First-principles data

fluorotribromomethane (Pnma) (pressurized to 6 GPa) was studied in vdW-DF-cx (remark: doubtful), where its mean electron effective mass equals 2.89 electron masses.
Within DFT-r2SCAN, SrCaY4O8 (F-43m) (-0.8% isotropic strain within the (001) plane) is found to have a mean electron effective mass of 0.47 electron masses.